First-principles data

compound	space group	functional	result
CdBiSb	C2, No. 5	r2SCAN+rVV10	closest Cd–Sb contact distance 2.81 Å; closest Cd–Bi contact distance 2.89 Å
ZnNbF6	P-1	r²SCAN	average Bader volume of Zn 8.4 Å3; average Bader volume of Nb 10.4 Å3; average Bader volume of F 15.0 Å3
PdAu<sub>6</sub>Zn<sub>2</sub>	C2/m, No. 12	r²SCAN	ρλ along the worst axis 13.9 ×10⁻¹⁶ Ω m²
CaCdFeF6	P42nm	r2SCAN+U shifted to the HSE06 gap	optical absorption edge at 1 μm⁻¹ (direct transitions only) 5.64 eV; theoretical onset–gap separation (E<sub>onset</sub> − E<sub>gap</sub>) 2.97 eV; optical absorption edge at 10 μm⁻¹ (direct transitions only) 7.26 eV; optical absorption coefficient for vertical transitions at a wavelength of 589 nm 0.00 per μm; ideal solar cell efficiency for a 0.5 μm thick absorber with direct absorption only 0.4 %
Y<sub>3</sub>RuIn<sub>5</sub>	P-62m, No. 189	r²SCAN	shear modulus G 42.3 GPa; modulus of elasticity 107 GPa; negative ratio of transverse to axial strain 0.26; ρ 7.22 g/cm³; bulk modulus −V(∂P/∂V) 74.2 GPa; universal elastic anisotropy index 0.23
Nb2Ru3Ir3	Pmmm	r²SCAN	electric field gradient (EFG) V<sub>zz</sub> at niobium nuclei 0.76 ×10²¹ V/m²; η<sub>Q</sub>(Nb) 0.79; size of the Nb NMR quadrupolar coupling C<sub>Q</sub> 5.89 MHz; highest NQR transition frequency for Nb 0.930 MHz
Nb2Cr3Ga	R-3m	r²SCAN	Nb 4d partial density of states at the Fermi level per eV per Nb atom 0.56; Cr 3d partial density of states at the Fermi level per eV per Cr atom 0.56; Ga 4s partial density of states at the Fermi level per eV per Ga atom 0.025; Ga 4p partial density of states at the Fermi level per eV per Ga atom 0.16
Mg2GaO2(BO3)	Pbam	r²SCAN	average volume per atom 9 A^3/atom